Computed values

rev-vdW-DF2//r²SCAN+rVV10 gives hexamethyldisilazane adsorbed on clean TiN(100) (supercell area of 1.16 nm²) (remark: not checked against measurements) a molecular adsorption energy (negative if bound) of -0.77 eV.
RPBE//PBE0-D3(BJ) gives the gas-phase reaction Nb(CH3O)5 → NbO(CH3O)4 + CH3 (remark: not checked against measurements) a reaction enthalpy at 298 K of 290.9 kJ/mol.
DD-r²SCAN gives an Ag atom occupying a Hf lattice site in ordered Hf0.5Zr0.5O2 (Pc) (ordered alloy, ground-state structure in each charge state) (remark: not checked against measurements) a transition level above valence band (-1/-2) of 2.09 eV, a pressure coefficient of the transition level's height above the valence band (-1/-2) of 32 meV/GPa and a pressure coefficient of the transition level's depth below the conduction band (-1/-2) of -18 meV/GPa.
r²SCAN gives wurtzite Al0.67Sc0.33N doped with 2.08% In on the cation sites (zero external stress, single Al31Sc16InN48 SQS cell, concerted ferroelectric switching via layered hexagonal geometry) (remark: not checked against measurements) a switching barrier of 95.1 meV per formula unit, an energy of the reversed state relative to the start, with the dopants left in place of 5.2 meV per formula unit and a spontaneous polarization (half the charge switched along c) of 111.5 μC/cm².